First-principles data

Calculations on gaseous SbCl4⁺ (singlet, cation of: antimony tetrachloride) with ωB97X-D3(BJ) yield a center-to-ligand Sb-Cl separation of 2.221 Å, a Cl-Sb-Cl bond angle (min.) of 109 degrees and a largest Cl–Sb–Cl bond angle of 110 degrees.
Calculations on the carbon-containing 52.2° asymmetric Σ75 boundary with GB planes (3 4̄ 0) and (2 1̄1 10) in bcc molybdenum (lowest-energy configuration found, 5.37 solute atoms/nm²) with DFT (PBEsol) (remark: not checked against measurements) yield a Ē_seg per solute atom from the most stable bulk Mo site, negative if bound of -2.06 eV.